DFT results

MoN2W in Pmm2, -0.5% isotropic strain within the (010) plane | PBE+SOC | near-Fermi-level density of states (DOS, window half-width ≈ 0.2 eV): 0.504 states/eV per atom | Fermi velocity averaged over the Fermi surface: 5.529 10⁵ m/s
Nb in Im-3m | optB88-vdW | near-Fermi-level density of states (DOS, window half-width ≈ 0.2 eV): 1.576 states/eV per atom | Fermi velocity averaged over the Fermi surface: 5.407 10⁵ m/s
PbSiGe6 in Amm2, +1.6% uniaxial strain along [010] | PBEsol+D3 (remark: doubtful: the k-mesh, or the interpolation on it, may be too coarse) | near-Fermi-level density of states (DOS, window half-width ≈ 0.2 eV): 0.077 states/eV per atom
Se2V, 2D sheet, constrained to the VS2 lattice | LDA | near-Fermi-level density of states (DOS, window half-width ≈ 0.2 eV): 0.746 states/eV per atom
CNTaZr in R3m, +4.5% isotropic strain within the (0001) plane | PBE | near-Fermi-level density of states (DOS, window half-width ≈ 0.2 eV): 0.343 states/eV per atom | Fermi velocity averaged over the Fermi surface: 7.035 10⁵ m/s | E(ε) − E(0): 70.86 meV/atom | ⟨σ_∥⟩ (tension positive): 20.44 GPa
Ni2STe in R3m, -2.4% isotropic strain within the (0001) plane | PBE+D3(BJ) | near-Fermi-level density of states (DOS, window half-width ≈ 0.2 eV): 0.560 states/eV per atom | Fermi velocity averaged over the Fermi surface: 5.467 10⁵ m/s | E(ε) − E(0): 9.925 meV/atom | ⟨σ_∥⟩ (tension positive): -3.707 GPa
CaBe2Ge2-type As2Pt2Sr | MS2 (remark: doubtful) | near-Fermi-level density of states (DOS, window half-width ≈ 0.2 eV): 0.608 states/eV per atom
NiCu in P-6m2 | PBE (remark: doubtful: the k-mesh, or the interpolation on it, may be too coarse) | near-Fermi-level density of states (DOS, window half-width ≈ 0.2 eV): 0.824 states/eV per atom | Fermi velocity averaged over the Fermi surface: 3.498 10⁵ m/s
Hf2N5Ti2V in I4/mmm | PW91 | near-Fermi-level density of states (DOS, window half-width ≈ 0.2 eV): 0.480 states/eV per atom
NbScSn4 in F222, +1% isotropic strain within the (010) plane | PBEsol | near-Fermi-level density of states (DOS, window half-width ≈ 0.2 eV): 0.432 states/eV per atom | E(ε) − E(0): 3.125 meV/atom | ⟨σ_∥⟩ (tension positive): 2.526 GPa
Co2NiPtSi4 in Pm, -1% isotropic strain within the (001) plane | PBEsol | near-Fermi-level density of states (DOS, window half-width ≈ 0.2 eV): 0.260 states/eV per atom | E(ε) − E(0): 2.891 meV/atom | ⟨σ_∥⟩ (tension positive): -3.701 GPa
Al2AuInP4 in Pmm2, -2.4% uniaxial strain parallel to [010] | PBE | near-Fermi-level density of states (DOS, window half-width ≈ 0.2 eV): 0.300 states/eV per atom